* VTiI₆ (#162): DFT-PBE average DOS within approximately ±0.2 eV of the Fermi level 0.579 states/eV per atom, spin polarization near E_F 55.89 %, largest local spin magnetic moment μ_spin 2.052 μ_B
* GeSiO₄ (#65), +4.5% shear strain between [001] and [010]: HSE06@PBE calculated minimum vertical band gap 4.595 eV
* Al₂InN₂As (#119): PET-OMAD-S (machine-learned potential) modulus of rigidity (Hill average) 45.17 GPa, E_VRH 120.1 GPa, elastic stiffness c11 162.1 GPa, elastic stiffness c12 82.04 GPa, elastic stiffness c13 102.4 GPa, elastic stiffness c33 162.7 GPa
* YLa₅O₉ (#156), +1.2% biaxial strain in the (0001) plane: MACE-MPA-0+D3(BJ) (machine-learned potential) E(ε) − E(0) 2.832 meV per atom, ⟨σ_∥⟩ (tension positive) 2.390 GPa
* rubidium aluminate (#227), +3% biaxial strain in the (110) plane: DFT-r2SCAN calculated VBM–CBM gap 3.73 eV
* V₃Ni₂Ba₅O₁₄ (#164): DFT-r2SCAN net magnetic moment μ 0.21 Bohr magnetons per atom
* InAlAsBi (#160): DFT-PBE calculated density 5.643 g/cm^3, mean NN distance 2.608 angstrom, lattice constant a 4.467 angstrom, c lattice constant 21.75 angstrom, avg. NN distance at the Bi site (4 neighbors) 2.801 angstrom
* Cs6O2ICl (P-6m2): DFT-PBE calculated minimum vertical band gap 1.698 eV